DFT-PBEsol run on InAlBP3 [#156] finished: average volume per atom = 19 Å³/atom
PET-OMAD-S+D3(BJ) (machine-learned potential) run on CsSnBiBr6 [#163] (remark: doubtful: it relaxed to a cell whose proportions differ from the given one's by over 8%) finished: average volume per atom = 38 Å³/atom
PET-OMat-S (machine-learned potential) run on VZn2Ga [#123] finished: average volume per atom = 14 Å³/atom
DFT-PBEsol run on MgYScAl [#216] finished: average volume per atom = 22 Å³/atom
DFT-PBEsol run on CrRh [#123] finished: average volume per atom = 12 Å³/atom
hybrid DFT (HSE06) run on Y2Au2Zn3 [#12] finished: average volume per atom = 20 Å³/atom
PET-OMAD-S (machine-learned potential) run on Y6Cu6InGe2 [#12] finished: average volume per atom = 19 Å³/atom
DFT-PBEsol run on CoAg [#164] finished: average volume per atom = 14 Å³/atom